Simulation summary

Within harmonic transition-state theory on rev-vdW-DF2, SiHI2* ⟶ SiI2* + H* at the Ni-terminated (100) facet of δ-phase Ni2Si (lattice constants b < a < c) (remark: this method missed its lab check on barriers; a bond is so stretched that an adsorbate may be little more than its pieces) is found to have a log10 of the backward rate constant in s⁻¹ (300 °C, per site at unit coverages) of 9.2.

Within harmonic transition-state theory on RPBE//rev-vdW-DF2, the formation of Ni(TMEDA)Cl* and AlCl3* from Ni(TMEDA)Cl2* and AlCl2* over Al/Ni-terminated NiAl(110) (tmeda: tetramethylethylenediamine) (remark: the saddle is only one stage's, and another may be higher; DFT didn't follow the whole path) is found to have a log10 of the backward rate constant in s⁻¹ (300 °C, per site at unit coverages) of 2.4.

the reaction SiBr3CH3* → SiBr2CH3* + Br* on Mo(110) was studied in harmonic transition-state theory on RPBE//rev-vdW-DF2 (remark: further bonds break past the saddle), where its log10 of the backward rate constant in s⁻¹ (300 °C, per site at unit coverages) equals 2.6 and its log10 of the reaction probability per collision from the gas (300 °C) equals -7.2.

Within harmonic transition-state theory on RPBE//rev-vdW-DF2, WOF4* + Zn* → WOF3* + ZnF* on W(110) (remark: only an estimate, as no saddle converged) is found to have a log10 of the backward rate constant in s⁻¹ (300 °C, per site at unit coverages) of 7.6.

iodine abstraction from adsorbed Al(Me-amd)I by the aluminum/cobalt-terminated (110) face of CoAl to leave Al(Me-amd) and I on the surface (Me-amd: N,N'-dimethylacetamidinate) was studied in harmonic transition-state theory on rev-vdW-DF2 (remark: this method missed its lab check on barriers), where its log10 of the backward rate constant in s⁻¹ (300 °C, per site at unit coverages) equals 10.4.

Within harmonic transition-state theory on r2SCAN+rVV10//rev-vdW-DF2, the cleavage of adsorbed SiBr3I into adsorbed SiBr2I and one Br adatom on the Si-terminated (021) face of TiSi2 in the C49 structure (lattice constants ordered a < c < b) (remark: the same calculation in rev-vdW-DF2 missed its lab check on barriers; the surface itself rearranges; a bond is so stretched that an adsorbate may be little more than its pieces) is found to have a log10 of the backward rate constant in s⁻¹ (300 °C, per site at unit coverages) of -4.1.

Al(CH3)2Cl(ads) → Al(CH3)2(ads) + Cl(ads) on Al-terminated γ-TiAl(110) was studied in harmonic transition-state theory on rev-vdW-DF2 (remark: this method missed its lab check on barriers; a lower minimum than the products' lies just after the saddle), where its log10 of the backward rate constant in s⁻¹ (300 °C, per site at unit coverages) equals 13.0.

Within harmonic transition-state theory on rev-vdW-DF2, Al(CH3)3F* → Al(CH3)2F* + CH3* on Al/Ir-terminated IrAl(110) (remark: this method missed its lab check on barriers; no saddle was found on the path) is found to have a log10 of the backward rate constant in s⁻¹ (300 °C, per site at unit coverages) of 7.5.

Within harmonic transition-state theory on RPBE//rev-vdW-DF2, the reaction Mo(NH3)I* → Mo(NH2)I* + H* on Mo/N-terminated β-Mo2N(001) (remark: the program warned about an electronic state) is found to have a log10 of the backward rate constant in s⁻¹ (300 °C, per site at unit coverages) of -1.5.

Within harmonic transition-state theory on RPBE//rev-vdW-DF2, the surface reaction Ru(PF3)2_ads → Ru(PF3)_ads + PF3_ads over Ru(0001) (remark: a bond is so stretched that an adsorbate may be little more than its pieces; a ligand is bound by another atom than usual; an earlier saddle may be higher) is found to have a log10 of the backward rate constant in s⁻¹ (300 °C, per site at unit coverages) of 5.3.

the reaction Al(CH3CH(CH2)CH3)2(CH3)* → Al(CH3CH(CH2)CH3)2* + CH3* on Al-terminated Al3Ta(110) was studied in harmonic transition-state theory on rev-vdW-DF2 (remark: this method missed its lab check on barriers), where its log10 of the backward rate constant in s⁻¹ (300 °C, per site at unit coverages) equals 8.6 and its log10 of the reaction probability per collision from the gas (300 °C) equals 0.0.

the dissociation of SiBr4* into SiBr3* and Br* on Si-terminated hexagonal MoSi2(10-11) was studied in harmonic transition-state theory on RPBE//rev-vdW-DF2 (remark: the surface itself rearranges), where its log10 of the backward rate constant in s⁻¹ (300 °C, per site at unit coverages) equals 2.9 and its log10 of the reaction probability per collision from the gas (300 °C) equals -13.7.

Within harmonic transition-state theory on rev-vdW-DF2, the surface reaction CH2CHC(ads) → CH2(ads) + CHC(ads) on Co/Si-terminated CoSi(100) with preadsorbed Si at a coverage of 15.4 nm⁻² (surface cell area 1.17 nm²) (remark: this method missed its lab check on clean surfaces' barriers; the surface itself rearranges; the barrier may be too high, as the path starts above the reactants' lowest state) is found to have a log10 of the backward rate constant in s⁻¹ (300 °C, per site at unit coverages) of -10.3.

the surface reaction TiHBr3_ads + H_ads → TiBr3_ads + H2_ads on Al-terminated Al3Ti(110) was studied in harmonic transition-state theory on rev-vdW-DF2 (remark: this method missed its lab check on barriers; the program warned about an electronic state; the saddle is only one stage's, and another may be higher; DFT didn't follow the whole path), where its log10 of the backward rate constant in s⁻¹ (300 °C, per site at unit coverages) equals 6.8.

the reaction Hdmap* → dmap* + H* on Cu(111) (Hdmap: 1-dimethylamino-2-propanol, dmap: 1-dimethylamino-2-propoxide) was studied in harmonic transition-state theory on RPBE//rev-vdW-DF2, where its log10 of the backward rate constant in s⁻¹ (300 °C, per site at unit coverages) equals 4.2 and its log10 of the reaction probability per collision from the gas (300 °C) equals -20.0.

Within harmonic transition-state theory on RPBE//rev-vdW-DF2, the step in which adsorbed Al(CH3)3 and adsorbed RuCl4 react to give adsorbed Al(CH3)3Cl and adsorbed RuCl3 on Al-terminated RuAl(100) (remark: an adsorbate has partly split; a bond is so stretched that an adsorbate may be little more than its pieces; close to its periodic image, so may depend on the cell's size; further bonds break past the saddle) is found to have a log10 of the backward rate constant in s⁻¹ (300 °C, per site at unit coverages) of 1.0.

dissociation of adsorbed SiH2OC(CH3)(CHC(CH3)(O)) into adsorbed SiHOC(CH3)(CHC(CH3)(O)) and an adsorbed H atom on the (211) surface of Rh was studied in harmonic transition-state theory on rev-vdW-DF2 (remark: this method missed its lab check on barriers; a bond is so stretched that an adsorbate may be little more than its pieces), where its log10 of the backward rate constant in s⁻¹ (300 °C, per site at unit coverages) equals 6.9.

the reaction SiCl3N(C(CH3)(NCH3))(CH3)* → SiCl2N(C(CH3)(NCH3))(CH3)* + Cl* on Si-terminated MnP-type RhSi(011) (axes b < a < c) was studied in harmonic transition-state theory on rev-vdW-DF2 (remark: this method missed its lab check on barriers; the saddle is mainly another motion than the bond's breaking), where its log10 of the backward rate constant in s⁻¹ (300 °C, per site at unit coverages) equals -6.9 and its log10 of the reaction probability per collision from the gas (300 °C) equals -0.4.

the reaction SiC* → C* + Si* on Al/Sc-terminated Al3Sc(111) was studied in harmonic transition-state theory on RPBE//rev-vdW-DF2 (remark: an adsorbed atom has sunk below the surface), where its log10 of the backward rate constant in s⁻¹ (300 °C, per site at unit coverages) equals 0.0.

Within harmonic transition-state theory on rev-vdW-DF2, Al(CH3CH(CH2)CH3)2Cl(ad) → Al(CH3CH(CH2)CH3)Cl(ad) + CH3CH(CH2)CH3(ad) on RhAl(110) (Al/Rh-terminated) (remark: this method missed its lab check on barriers) is found to have a log10 of the backward rate constant in s⁻¹ (300 °C, per site at unit coverages) of 7.7 and a log10 of the reaction probability per collision from the gas (300 °C) of 0.0.